When Mg on the Hf site complexed with an interstitial Cu atom in baddeleyite-type HfO₂ (q = +2, S = 1/2, approximately C1 symmetry) is calculated with hybrid DFT (HSE06), the summed spin population Σρ(Cu) is 0.00 electrons, the summed spin population Σρ(Hf) is -0.03 electrons, the summed spin population Σρ(Mg) is 0.00 electrons and the summed spin population Σρ(O) is 1.03 electrons.